Calculations on the reaction O-TiBr3* + H2O → O-TiBr2(OH)* + HBr (co-reactant's ligand exchange; following O-H* + TiBr4 → O-TiBr3* + HBr; the grafted Ti is bonded to one O of the surface) on low-cristobalite SiO2(101) carrying 4.9 single (Q³) SiOH groups per 100 Å² (1.63 nm² supercell) with RPBE//r²SCAN+rVV10 (remark: not checked against measurements) yield an adsorption energy before reaction (negative if bound) of -0.31 eV, a reaction energy (from the separated reactants to the separated products) of 0.11 eV, a reaction energy (from the separated reactants to the adsorbed products, before desorption) of 0.13 eV and a desorption energy of the gaseous product of -0.02 eV. With PBEsol, we obtain for the band of the bend of OH bonded to two Hf (the 2nd highest in wavenumber of 4 such; one mode per cell) at the reacting site after the step O-HfCl3* + H2O → O-HfCl2(OH)* + HCl (earlier: HfCl4 binds at O-H and loses Cl as HCl) on hydroxylated m-HfO2(-111) with 2.3 terminal and 2.3 bridging OH groups per nm² (cell area 1.3 nm²) (remark: not checked against measurements; the product may have lower forms) an infrared intensity (per cell, field normal to the surface) of 78 km/mol.